Simulation summary

scalar-relativistic MP2 run on isolated neutral Pd–Hf atom pair, lowest-energy state found, separate α and β spatial orbitals (remark: unlike r2SCAN's) finished: net number of unpaired spins (1.4 Å apart) = 0.00, net number of unpaired spins (1.5 Å apart) = 0.00, net number of unpaired spins (1.6 Å apart) = 0.00, net number of unpaired spins (1.8 Å apart) = 0.00, net number of unpaired spins (2 Å apart) = 0.00, net number of unpaired spins (2.2 Å apart) = 0.00
scalar-relativistic r²SCAN run on isolated neutral B–Ne atom pair, lowest-energy state found, separate α and β spatial orbitals finished: net number of unpaired spins (2 Å apart) = 1, net number of unpaired spins (2.2 Å apart) = 1, net number of unpaired spins (2.4 Å apart) = 1, net number of unpaired spins (2.6 Å apart) = 1
scalar-relativistic r²SCAN run on an isolated pair of neutral K and Ca atoms, lowest electronic state found, spin-unrestricted finished: net number of unpaired spins (0.2 Å apart) = 3, net number of unpaired spins (0.25 Å apart) = 3, net number of unpaired spins (0.3 Å apart) = 1, net number of unpaired spins (0.35 Å apart) = 1, net number of unpaired spins (0.4 Å apart) = 1, net number of unpaired spins (0.5 Å apart) = 3
scalar-relativistic PBE0 run on isolated neutral Ar–Cd atom pair, lowest-energy state found, separate α and β spatial orbitals (remark: unlike r2SCAN's) finished: net number of unpaired spins (0.4 Å apart) = 2
scalar-relativistic r²SCAN run on an isolated pair of neutral He and Mn atoms, lowest electronic state found, spin-unrestricted finished: net number of unpaired spins (0.25 Å apart) = 3, net number of unpaired spins (0.3 Å apart) = 3, net number of unpaired spins (0.8 Å apart) = 3, net number of unpaired spins (0.9 Å apart) = 3, net number of unpaired spins (1 Å apart) = 3, net number of unpaired spins (1.2 Å apart) = 5
scalar-relativistic PBE0 run on isolated neutral Fe–Sb atom pair, lowest-energy state found, separate α and β spatial orbitals (remark: unlike r2SCAN's) finished: net number of unpaired spins (0.6 Å apart) = 1, net number of unpaired spins (1 Å apart) = 1, net number of unpaired spins (1.2 Å apart) = 3, net number of unpaired spins (1.3 Å apart) = 5, net number of unpaired spins (1.4 Å apart) = 5
scalar-relativistic MP2 run on isolated neutral N–Pd atom pair, lowest-energy state found, separate α and β spatial orbitals (remark: unlike r2SCAN's) finished: net number of unpaired spins (1.1 Å apart) = 1, net number of unpaired spins (1.2 Å apart) = 1, net number of unpaired spins (1.3 Å apart) = 1
scalar-relativistic r²SCAN run on isolated neutral Al–K atom pair, lowest-energy state found, separate α and β spatial orbitals finished: net number of unpaired spins (2.2 Å apart) = 2, net number of unpaired spins (2.4 Å apart) = 2, net number of unpaired spins (2.6 Å apart) = 2, net number of unpaired spins (2.8 Å apart) = 2
scalar-relativistic ωB97M-V run on an isolated pair of neutral Mn atoms, lowest electronic state found, spin-unrestricted (remark: unlike r2SCAN's) finished: net number of unpaired spins (2.2 Å apart) = 0.00
scalar-relativistic r²SCAN run on isolated neutral Mn–Ag atom pair, lowest-energy state found, separate α and β spatial orbitals finished: net number of unpaired spins (0.25 Å apart) = 2, net number of unpaired spins (0.3 Å apart) = 2, net number of unpaired spins (0.35 Å apart) = 2, net number of unpaired spins (0.4 Å apart) = 2, net number of unpaired spins (0.45 Å apart) = 2, net number of unpaired spins (0.5 Å apart) = 2
scalar-relativistic LDA run on an isolated pair of neutral Mg and Y atoms, lowest electronic state found, spin-unrestricted (remark: unlike r2SCAN's) finished: net number of unpaired spins (2.8 Å apart) = 1
scalar-relativistic Hartree-Fock run on isolated neutral P–Lu atom pair, lowest-energy state found, separate α and β spatial orbitals (remark: unlike r2SCAN's) finished: net number of unpaired spins (1.2 Å apart) = 0.00, net number of unpaired spins (1.5 Å apart) = 2, net number of unpaired spins (1.6 Å apart) = 2